Simulation summary

Ge3 Mg1 N4 (space group P212121), gap: HSE06, wavelength: 248, period: 100, width: 30, height: 150 by r2SCAN+rVV10 with the gap of HSE06, with independent particles → optical constant n of the film at a wavelength of 248 nm 2.70, k_film(248 nm) 0.72
N1 Nb1 O3 Ti1 (space group P21/c), gap: HSE06, wavelength: 248, period: 100, width: 30, height: 150 by r2SCAN with the gap of HSE06, with independent particles → optical constant n of the film at a wavelength of 248 nm 3.15, k_film(248 nm) 1.24